First-principles data

DFT-PBEsol run on CuAl2 (copper dialuminide) in I4/mcm, Sb substituting for Al (remark: not checked against measurements) finished: ΔEf relative to the most stable Sb site (Cu-rich limit set by E_f = 0 for a native defect) = 0.00 eV, ΔEf relative to the most stable Sb site (Al-rich limit set by E_f = 0 for a native defect) = 0.00 eV, formation energy relative to the most stable Sb site, at the midpoint of the chemical potential range = 0.00 eV